Calculated properties

Within PBEsol on HSE06 geometries, N_O in ZnO (zinc oxide) (charge +2, spin 1/2, about Cs symmetry, nucleus: Zn with 3 O at 1.95 to 1.96 Å and 1 N at 2.13 Å, 2.13 Å from the atom with the most spin, mean of 2 alike) (remark: this charge is never the stable one; the isotropic part lacks core polarization) is found to have an a_iso(⁶⁷Zn) of 29.0 MHz and a Zn-67 anisotropic HFCC A_dip (A∥ = A_iso + 2A_dip) of 5.26 MHz.

Within r²SCAN on HSE06 geometries, the B_Si-Zn_Si associate in Si (silicon) (charge 0, spin 1/2, about Cs symmetry, nucleus: Zn with 3 Si at 2.34 to 2.42 Å, part of the defect, 2.42 Å from the atom with the most spin) (remark: the ground state is unsure; probably depends on the cell's size; the isotropic part lacks core polarization) is found to have an a_iso(⁶⁷Zn) of -14.8 MHz and a Zn-67 anisotropic HFCC A_dip (A∥ = A_iso + 2A_dip) of 8.25 MHz.

The Mg_Zn-F_i associate in InGaZnO4 (IGZO) in P2/m (Ga and Zn ordered in rows, charge 0, spin 1/2, about C1 symmetry, nucleus: Zn with 5 O at 1.96 to 2.08 Å, 2.08 Å from the atom with the most spin) was studied in r²SCAN on HSE06 geometries (remark: a lower, rearranged state exists; the isotropic part lacks core polarization), where its a_iso(⁶⁷Zn) equals -22.9 MHz and its Zn-67 anisotropic HFCC A_dip (A∥ = A_iso + 2A_dip) equals 1.99 MHz.